Computed values

hexagonal Pt4GeV (P-6m2), -2.4% (0001) biaxial strain by LAK => electron spin polarization in an energy window around EF 47.83 %, maximum local spin moment 1.405 μ_B